First-principles data

1. tetragonal GaTi₅Sb₂ (I4/mcm): DFT-r2SCAN theoretical density 6.51 g/cm³, E_compound − E_competing phases -43 meV per atom, energy of cohesion 4.54 eV atom⁻¹, DOS at the Fermi level 0.65 per eV per atom
2. monoclinic MnNaO₂ (P2₁/c): r2SCAN+U theoretical density 4.10 g/cm³; vs experiment: MnNaO2 (β, Pmmn): density = 4.2 g/cm³
3. hexagonal ZnKSb (P6₃/mmc): HSEsol calculated E_gap 1.3 eV
4. tetragonal Bi₃B₂F₁₅ (P4̄2m): DFT-r2SCAN theoretical density 4.54 g/cm³, energy of cohesion 4.37 eV atom⁻¹
5. NaPbIF2 (I4mm): HSE06 with spin-orbit coupling HSE06+SOC band gap 3.28 eV, VB-edge spin splitting Δ_v from HSE06 46 meV, HSE06 spin-splitting energy ΔE at the CBM 7 meV, HSE06 conduction-band-edge Rashba constant 0.30 eV Å, fraction of the CBM spin texture along a single axis (HSE06) 50 %, overall single-axis fraction of the CBM spin texture (HSE06) 50 %
6. monoclinic MgHo₂O₄ (C2/m): DFT-r2SCAN mean atomic volume 13 Å³ per atom
7. trigonal Ag₃CsO₂ (P3̄m1): DFT-HSE06 calculated E_g^dir 2.72 eV
8. trigonal Cr₂NaO₄ (P3̄): DFT-r2SCAN maximum on-site magnetic moment 2.14 μB, magnetisation μ_0M 0.85 T, absolute spin polarisation at the Fermi level 100 %, energy by which FM order is favored over the best competing order 39 meV per magnetic atom
9. hexagonal Zn₈Hf₄La (P6/mmm): DFT-PBEsol formation enthalpy -0.3 eV atom⁻¹
10. monoclinic CrO₂Cl₂ (P2₁): DFT-HSE06 calculated E_gap 3.5 eV
11. MgNi2Bi (Fm-3m): DFT-r2SCAN formation enthalpy 0.0 eV atom⁻¹
12. hexagonal OsLuGe (P6̄2m): DFT-r2SCAN theoretical density 13.55 g/cm³, E_compound − E_competing phases 200 meV per atom, energy of cohesion 5.87 eV atom⁻¹, DOS at the Fermi level 0.49 per eV per atom